Calculated properties

1. MgO (Fm-3m), Pt on Mg's site, charge 0, spin 1, about Oh symmetry, nucleus: Mg with 6 O at 2.02 to 2.11 Å, 4.25 Å from the atom with the most spin, mean of 6 alike: DD-PBE0 on HSE06 geometries quadrupole coupling eQVzz/h of ²⁵Mg -3.37 MHz, net spin on the atom (in its Voronoi cell) 0.008 electrons